First-principles data

unsupported (100) slab of rutile SnO₂ (space group P42/mnm) containing 6 cation layers, at -2% biaxial strain, bare | one-shot HSE06 on r2SCAN+rVV10 orbitals and geometries (remark: not checked against measurements) | surface energy per unit area (mean of both faces, relative to the equally strained crystal) 1.31 J/m2 | energy relative to the bulk rutile (P42/mnm) phase without strain 420.1 meV per cation | energy of the equally strained crystal that it was cut from relative to the bulk rutile (P42/mnm) phase without strain 22.6 meV per cation
wurtzite aluminum nitride, V_{Al}–B_{Al}, charge -2, spin 1/2, about C1 symmetry, nucleus: Al with 4 N at 1.87 to 1.95 Å, 1.95 Å from the atom with the most spin | DFT-HSE06 | ²⁷Al nuclear quadrupole coupling constant (NQCC) 6.12 MHz | η 0.89 | Voronoi spin population of the atom 0.002 electrons | s-orbital spin population in the atom's PAW sphere -0.003 electrons | Np↑ − Np↓ in the atom's PAW sphere -0.005 electrons | d contribution to the site's PAW-sphere spin magnetisation 0.004 electrons
O vacancy near the interface of HfO2/SiO2 on Si(001) (model 2), 0.8 Å into the amorphous SiO2 from interface 1, the upper (001) face of Si against SiO2, total charge 0, reaction: Si-Si + H2O → Si-OH + H-Si | r2SCAN+rVV10 (remark: one path at one site in one model; not checked against measurements) | energy of the reaction-path starting point relative to the neutral site and H₂O at infinite separation -0.41 eV | ETS relative to neutral site + H₂O(g) 0.66 eV | final-state energy on the reaction path, measured from the unreacted neutral site and isolated H₂O -2.10 eV
cleavage of a bond to H in SiH₂N(C(CH₃)(NCH₃))(CH₃)* forming SiHN(C(CH₃)(NCH₃))(CH₃)* and H* on CoSi(100) terminated by a mixed Co/Si layer | RPBE//rev-vdW-DF2 | barrier height from the adsorbed reactant to the transition state 0.43 eV
unpassivated (111)-oriented CoSi₂ with a terminal Si-Co-Si trilayer, HfCl4 adsorbed, 1.10 nm² cell | rev-vdW-DF2//r2SCAN+rVV10 (remark: not checked against measurements) | non-dissociative adsorption energy (negative if bound) -0.79 eV
Si substituting for Al at the (211) twin boundary in θ-CuAl2, 1.36 solute atoms per nm² | DFT-r2SCAN (remark: not checked against measurements; may include another fault beside the boundary) | lowest segregation energy relative to the same kind of site in bulk CuAl₂ (negative if bound) -0.09 eV
a free-standing (100) film of 2 cation layers cut from α-PbO2-type (Pbcn) TiO2, indexed on a 4.5 × 5.5 × 4.9 Å cell, bare | HSE06 on r2SCAN+rVV10 geometries (remark: not checked against measurements; the film left that phase as it relaxed, and what it became depends on the search; these methods wrongly put other TiO2 phases below rutile) | formation energy from the bulk rutile polymorph (P42/mnm) 979.0 meV per cation
scandium trialuminide (Al₃Sc) [Pm3̄m], (111)-oriented surface | rev-vdW-DF2 (remark: not checked against measurements) | vacuum work function 4.44 eV
gas-phase dissociation SnMe(CF3) → SnMe + CF3 | CCSD(T)//ωB97X-D3(BJ) (remark: not checked against measurements) | D_0 2.51 eV
hydroxylated (1̄11) surface of monoclinic ZrO₂ with 4.5 bridging OH groups per nm², surface O atom (bonded to 3 Zr, and to Si of the adsorbate; 0.7 Å below the adsorbate-free surface's top heavy atom) beside reacted Si(nPr)Cl3 (split into C3H7Cl2Si (on O and Zr) and Cl (on Zr)), coverage 0.75 per nm² | HSE06 ΔSCF on r2SCAN+rVV10 geometries (remark: its lab check passed, but had no case like this; other products may be lower) | O 1s XPS binding energy referred to the vacuum level of the surface before adsorption and calibrated to a single measured peak 535.63 eV | O 1s binding energy shift relative to the substrate peak 1.00 eV
N vacancy near the interface of Al₀.₂₅Ga₀.₇₅N strained in-plane to the GaN(0001) lattice, 6.2 Å into the GaN from interface 2, the N face, (000-1), of GaN against Al0.25Ga0.75N, at a site bonded to 4 Ga | DFT-HSE06 (remark: one site in one model; this method missed its lab check) | ET,vert(0→-1) − EV(GaN) 3.82 eV | energy gained by relaxing the defect in charge state -1 from the geometry of charge state 0 0.65 eV | ET,vert(-1→0) − EV(GaN) 2.40 eV | energy gained by relaxing the defect in charge state 0 from the geometry of charge state -1 0.77 eV | mass-weighted structural difference between the equilibrium geometries in charge states 0 and -1 3.0 amu^½ Å
the gas-phase reaction SiH(OMe)3 → Si(OMe)3 + H | PBE0-D3(BJ) | bond dissociation enthalpy at 298 K 385.7 kJ mol⁻¹ | ΔrS(298 K, 1 bar) 112 J/(mol K)